Calculated properties

Calculations on interstitial H at the θ-CuAl2 (112)[1-10] symmetric tilt grain boundary (areal solute density 1.21 atoms/nm²) with RPBE (remark: not checked against measurements; may include another fault beside the boundary; a lower structure may exist) yield a segregation energy from the same sort of site in bulk CuAl2 (negative if bound) at the most stable site of -0.05 eV.